Calculated properties

wurtzite AlN [P63mc], Be on Al's site next to C on N's site, charge +1, spin 1/2, about Cs symmetry, nucleus: Be with 3 N at 1.68 to 1.71 Å and 1 C at 1.85 Å, part of the defect, 1.85 Å from the atom with the most spin
functional: HSE
remark: this charge is never the stable one
atomic p spin population ρp (PAW sphere): -0.004 electrons

GaN, phosphorus replacing nitrogen paired with calcium replacing gallium, charge 0, spin 1/2, about C3v symmetry, nucleus: N with 3 Ga at 1.88 to 1.91 Å and 1 Ca at 2.18 Å, 3.56 Å from the atom with the most spin, mean of 3 alike
functional: HSE
atomic p spin population ρp (PAW sphere): 0.011 electrons

monoclinic HfO2 [P21/c], interstitial copper paired with silicon replacing hafnium, charge +2, spin 1/2, about C1 symmetry, nucleus: O with 1 Cu at 1.95 Å and 3 Hf at 2.13 to 2.27 Å, 1.95 Å from the atom with the most spin
functional: HSE
atomic p spin population ρp (PAW sphere): 0.067 electrons

HfZrO4 [Pc], Y on Hf's site next to interstitial H, polar orthorhombic phase, Hf and Zr in alternate (001) planes, charge -1, spin 1/2, about C1 symmetry, nucleus: O with 2 Zr at 2.11 to 2.30 Å and 2 Hf at 2.13 to 2.20 Å, 2.3 Å from the atom with the most spin
functional: HSE
remark: this charge is never the stable one
atomic p spin population ρp (PAW sphere): 0.009 electrons

MgO [Fm-3m], Ti on Mg's site next to a vacancy of Mg, charge +1, spin 1/2, about Cs symmetry, nucleus: O with 6 Mg at 2.08 to 2.14 Å, 2.94 Å from the atom with the most spin, mean of 2 alike
functional: HSE
remark: HSE06, which gave the structure, may spread the hole too far
atomic p spin population ρp (PAW sphere): 0.025 electrons

bixbyite In2O3 [Ia-3], zinc replacing indium paired with zinc replacing indium, charge -1, spin 1/2, on the In site with 6 O at a mean 2.18 Å and the In site with 6 O at a mean 2.19 Å, about C1 symmetry, nucleus: O with 1 Zn at 2.07 Å and 2 In at 2.25 Å, with the most spin
functional: HSE
remark: this charge is never the stable one
atomic p spin population ρp (PAW sphere): 0.610 electrons

alpha-Al2O3 [R-3c], nitrogen replacing oxygen paired with gallium replacing aluminum, charge +2, spin 1/2, about C1 symmetry, nucleus: O with 4 Al at 1.84 to 2.01 Å, 2.41 Å from the atom with the most spin
functional: HSE
atomic p spin population ρp (PAW sphere): 0.066 electrons

monoclinic ZrO2, oxygen monovacancy paired with magnesium replacing zirconium, charge -1, spin 1/2, on the O site with 3 Zr at a mean 2.09 Å, about C1 symmetry, nucleus: O with 3 Zr at 2.09 to 2.24 Å and 1 Mg at 2.36 Å, 4.46 Å from the atom with the most spin
functional: HSE
atomic p spin population ρp (PAW sphere): 0.015 electrons

diamond (C), substitutional oxygen impurity paired with a substitutional germanium impurity, charge +1, spin 1/2, about Cs symmetry, nucleus: O with 2 C at 1.47 Å and 1 Ge at 1.77 Å, part of the defect, 2.09 Å from the atom with the most spin
functional: HSE
atomic p spin population ρp (PAW sphere): 0.050 electrons

zircon (ZrSiO4), aluminum replacing silicon paired with aluminum replacing silicon, charge -1, spin 1/2, about Cs symmetry, nucleus: O with 1 Al at 1.81 Å and 2 Zr at 2.22 to 2.34 Å, with the most spin
functional: HSE
remark: this charge is never the stable one
atomic p spin population ρp (PAW sphere): 0.659 electrons

tetragonal SrTiO3 [I4/mcm], platinum replacing titanium, charge -1, spin 1/2, about C1 symmetry, nucleus: O with 1 Ti at 1.88 Å, 1 Pt at 2.01 Å and 3 Sr at 2.63 to 2.90 Å, 2.01 Å from the atom with the most spin, mean of 2 alike
functional: HSE
remark: some of the distortion may be the host's own
atomic p spin population ρp (PAW sphere): 0.007 electrons

bixbyite Y2O3, silicon replacing yttrium, charge 0, spin 1/2, on the Y site with 6 O at a mean 2.28 Å, about C1 symmetry, nucleus: O with 4 Y at 2.21 to 2.31 Å, 2.31 Å from the atom with the most spin
functional: HSE
remark: this charge is never the stable one
atomic p spin population ρp (PAW sphere): 0.007 electrons